Computed values

crystal	symmetry	method	result
orthorhombic NbV₂B₄	Immm	r²SCAN	abs(C_Q) for V 2.48 MHz; highest pure quadrupole resonance frequency of vanadium 0.526 MHz
Y3Pd8Zn	R3m	r²SCAN	mean Bader basin volume V_Bader of Y 15.4 Å³; mean Bader basin volume V_Bader of Pd 19.3 Å³; mean Bader basin volume V_Bader of Zn 17.1 Å³
orthorhombic NiCu₅	Cmmm	r²SCAN	stiffness coefficient c11 220 GPa; stiffness coefficient c12 152 GPa; stiffness coefficient c13 149 GPa; stiffness coefficient c22 214 GPa; stiffness coefficient c23 158 GPa; stiffness coefficient c33 216 GPa
hexagonal LaPdAg	P6̄2m	r²SCAN	cell volume per atom 22.8 Å^3/atom